At the r²SCAN+D3(BJ) level, hexagonal zirconium disulphide [P6_3mc] ((0001) biaxial strain, ε = -3%) shows a strain-induced change in total energy of 23.13 meV per atom and an average in-plane normal stress (+ tensile, − compressive) of -5.560 GPa.

At the DFT (PBEsol) level, FrRb2TaO4 [I-42m] (-2% biaxial strain in the (001) plane) shows a strain-induced change in total energy of 1.914 meV per atom and an average in-plane normal stress (+ tensile, − compressive) of -0.563 GPa.

At the rVV10 level, monoclinic LiHgBr3 [C2/m] ((001) biaxial strain, ε = -1%) shows a strain-induced change in total energy of 0.488 meV per atom and an average in-plane normal stress (+ tensile, − compressive) of -0.271 GPa.

At the OFR2 level, monoclinic GaAlSSe2 [Cc] ((001) biaxial strain, ε = -3%) shows a strain-induced change in total energy of 15.13 meV per atom and an average in-plane normal stress (+ tensile, − compressive) of -3.301 GPa.